Computed values

gas-phase elimination of an atomic iodine anion from CFCl$_{2}$I⁻ to leave CFCl$_{2}$ was studied in ωB97M-V//ωB97X-D3(BJ) (remark: not checked against measurements), where its D(0 K) equals 0.46 eV.

the elementary step SiCl$_{3}$CH$_{3}$(ad) → CH$_{3}$(ad) + SiCl$_{3}$(ad) on HfSi(210) terminated by Si atoms (axis order b < c < a) was studied in harmonic transition-state theory on r2SCAN+rVV10//rev-vdW-DF2 (remark: the same calculation in rev-vdW-DF2 missed its lab check on barriers; only an estimate, as no saddle converged), where its lg(k$_{fwd}$/s⁻¹) at 200 °C equals 0.9, its lg(k$_{fwd}$/s⁻¹) at 300 °C equals 2.8, its lg(k$_{fwd}$/s⁻¹) at 400 °C equals 4.0, its log10 k$_{b}$ (s⁻¹ per site, unit coverages) at 300 °C equals -1.7 and its log10 of the reaction probability per incident gas molecule at 300 °C equals -7.3.